Computed values

1. orthorhombic AlAuTiZn (space group Pmmm): DFT (r2SCAN) elastic tensor component C44 77.3 GPa, elastic tensor component C55 84.0 GPa, elastic tensor component C66 82.6 GPa